Calculated properties

Q: What does r2SCAN meta-GGA give for tetragonal chromium(II) oxide (CrO) (P42/mmc)?
A: The net magnetic moment is 0.00 μB per atom.